{"compound": "rutile tin dioxide", "space_group": "P4₂/mnm", "system": "Rh on the Sn site (Rh_Sn), site fraction 1/16", "method": "PET-OMat-S (machine-learned potential)", "substitution energy E_sub [eV]": 3.25}
{"compound": "manganese disilicide", "system": "thin (001)-oriented layer, about 15 Å thick, with gold in place of the outermost silicon", "method": "HSEsol", "computed band-gap energy [eV]": 0.00}
{"compound": "orthorhombic Zn₂AgY₅", "space_group": "Fmmm", "system": "Cd on the Zn site (Cd_Zn), site fraction 1/8", "method": "LDA", "remark": "doubtful: it includes the strain energy of another functional's geometry", "substitution energy E_sub [eV]": 0.17}
{"compound": "NbMo5CN5", "space_group": "Pm", "method": "r2SCAN", "E_f [eV per atom]": -0.55}